La6BiSb3Te2 (P-1) was studied in r2SCAN+SOC, where its N(E) within ~0.4 eV of EF equals 0.383 states/eV per atom. Fe2HfF8 (I-42m) was studied in r2SCAN+rVV10, where its theoretical band gap equals 1.0 eV. Within HSEsol, P substituting for Se (site 1 of 2) in a sheet of ZrSe₂I₂ (1 out of 12) is found to have a conduction band minimum below the vacuum level of 4.9 eV. Within PBEsol, ZrRh₂ (#62) is found to have a N(E) within ~0.4 eV of EF of 0.703 states/eV per atom, a Hill shear modulus of 59.68 GPa, a Young's modulus E in the Hill approximation of 163.4 GPa, a νH of 0.369, a polycrystalline longitudinal sound velocity of 5.244 km s⁻¹ and a transverse elastic wave velocity in the polycrystal of 2.387 km s⁻¹. Within PBEsol, P substituting for Bi in GeBi2Te4 (R-3m) (1 in 8) (remark: doubtful: it includes the strain energy of another functional's geometry) is found to have a substitutional energy of 1.2 eV. Within r2SCAN, Cu substituting for Ru in La₂RuNi₃Si₄ (#115) (1 out of 4) is found to have a substitutional energy of 1.0 eV. A (112̄0) slab of RbKZn₂P₂ (#164) (d_slab = 10.1 Å) was studied in PBEsol, where its IP equals 3.8 eV. A (100) slab of Pd₈CuIn₂ (#12) (d_slab = 6.7 Å) was studied in HSE06, where its N(E) within ~0.2 eV of EF equals 0.391 states/eV per atom. Zn substituting for Sn in IrSn (P-3m1) (1 in 18) was studied in PBEsol, where its N(E) within ~0.4 eV of EF equals 0.488 states/eV per atom. A (101) slab of NaFeP (#129) (d_slab = 9.8 Å) was studied in HSE06, where its theoretical band gap equals 0.0 eV. MgScCu₂Ga₂ (#164) was studied in HSE06, where its N(E) within ~0.4 eV of EF equals 0.341 states/eV per atom. Within r2SCAN, a (010) slab of TiVO₃ (#11) (d_slab = 10.1 Å) (remark: doubtful) is found to have an IP of 3.8 eV. Within rVV10, a sheet of ScIBr (P21/m) (3 layers) (remark: doubtful: the cells may differ in a second way, such as a distortion that only some of them made, so their differences needn't come from the stated change) is found to have a N(E) within ~0.2 eV of EF of 0.753 states/eV per atom. Within r2SCAN, N substituting for O (4-fold site) in LiScSi₂O₆ pyroxene (#15) (1 out of 24) is found to have a theoretical largest energy gap near the Fermi level of 3.211 eV and a theoretical ε(lowest unoccupied) − ε(highest occupied) of 1.735 eV. Within HSE06, Y substituting for La (17-fold site) in La₃Ru₂Zn₉ (#12) (1 out of 6) is found to have a substitutional energy of -0.1 eV. LaCoSb₂ (#129) was studied in HSE06, where its N(E) within ~0.2 eV of EF equals 0.275 states/eV per atom, its spin polarization ratio near the Fermi energy equals 3.28 % and its highest spin magnetic moment among all atomic sites equals 1.903 μ_B.